Calculated properties

When Ba2PbTe3 (space group No. 164) (biaxial ε_∥ = +1%, (0001) plane) is calculated with DFT (PBEsol), the electron effective mass m* is 0.24 mₑ.